First-principles data

1. amorphous SiO2 film surface with an areal OH density of 4.1/nm², reaction O-H* + Ru(C6H6)(chd) → O-Ru(C6H6)(chd·H)* (Ru(C6H6)(chd) = (benzene)(1,3-cyclohexadiene)ruthenium) at a full inhibitor layer of bis(dimethylamino)dimethylsilane (bound by SiMe2(NMe2)2 + H* → SiC4H12N* + C2H7N; 2.1 per nm²), 10 Pa gas pressure, 1.45 nm² cell: transition-state theory on r2SCAN+rVV10 (remark: not checked against measurements; one patch of a glass that a learned potential made; the product can fall back, so it assumes a further step that takes 1 s; the slab has a lower form; with estimated vibrations) log10 of net reaction events per site per second at 150 °C, disregarding competing reactions -23.9, log10 of net reaction events per site per second at 250 °C, disregarding competing reactions -22.3, log10 of net reaction events per site per second at 350 °C, disregarding competing reactions -21.1